{"formula": "rhodium tin telluride RhSnTe", "sg": "P2_1/c", "case": "at 0.5 GPa", "xc": "GGA-PBEsol", "cell volume per atom [Å³/atom]": 21.9}
{"formula": "mercury cadmium telluride Hg2CdTe3", "sg": "I4/mmm", "xc": "MACE-MPA-0 (machine-learned potential)", "cell volume per atom [Å³/atom]": 29.5}
{"formula": "TiZnAl intermetallic", "sg": "P6_3/mmc", "case": "+2% uniaxial strain along [1-100]", "xc": "HSE06", "cell volume per atom [Å³/atom]": 15.6}
{"formula": "Zr2RhNiCu2In2", "sg": "P-4m2", "xc": "r2SCAN+rVV10", "cell volume per atom [Å³/atom]": 16.1}
{"formula": "lithium tetrathioantimonate", "sg": "I4/mmm", "case": "at 6 GPa", "xc": "r²SCAN", "cell volume per atom [Å³/atom]": 16.0}
{"formula": "hafnium zirconium nitride HfZr2N3", "sg": "P2_1/m", "xc": "HSEsol", "cell volume per atom [Å³/atom]": 11.6}
{"formula": "La2Pt4InCd3 intermetallic", "sg": "P-4m2", "xc": "r²SCAN", "cell volume per atom [Å³/atom]": 22.3}
{"formula": "MAX-phase Ta2GaC", "case": "+1% biaxial strain in the (0001) plane", "xc": "GGA-PBEsol", "cell volume per atom [Å³/atom]": 14.2}